Computed values

[Zn(C₂H₈N₂)₃]2+ (solvent: water) (octahedral, singlet, ligand bound by 6 amine N; ligand, in any protonation state: ethylenediamine) was studied in ωB97M-V/SMD//B3LYP-D4 with 12 explicit outer waters, where its combined IAO charge of all outer-sphere H2O molecules equals 0.09 e.
[Mo(C₆H₄O₂)(H₂O)₄]⁺(aq) (octahedral, quartet, ligand bound by 2 phenolic O; ligand, in any protonation state: catecholate) was studied in ωB97M-V/SMD//B3LYP-D4 with 12 explicit outer waters, where its combined IAO charge of all outer-sphere H2O molecules equals 0.36 e.
[Zr(C₅H₈NO₄)(OH)₃(H₂O)] dissolved in water (octahedral, singlet, ligand bound by 2 carboxyl O, protonated at amine N; ligand, in any protonation state: L-glutamate) was studied in ωB97M-V/SMD//B3LYP-D4 with 12 explicit outer waters, where its combined IAO charge of all outer-sphere H2O molecules equals 0.02 e.
Within ωB97M-V/SMD//B3LYP-D4 with 12 explicit outer waters, [Fe(NO₃)(OH)(H₂O)₄] dissolved in water (octahedral, quintet, ligand bound by 1 O; ligand, in any protonation state: nitrate) is found to have a combined IAO charge of all outer-sphere H2O molecules of 0.04 e.
Within ωB97M-V/SMD//B3LYP-D4 with 12 explicit outer waters, aqueous [Pt(C2H3O2)(OH)(H2O)2] (square planar, singlet, ligand bound by 1 carboxyl O; ligand, in any protonation state: acetate) is found to have a combined IAO charge of all outer-sphere H2O molecules of 0.05 e.
Within ωB97M-V/SMD//B3LYP-D4 with 12 explicit outer waters, aqueous [TiO(C2H3O2)2(OH)2]²⁻ (octahedral, singlet, ligand bound by 3 carboxyl O; ligand, in any protonation state: acetate) is found to have a combined IAO charge of all outer-sphere H2O molecules of -0.57 e.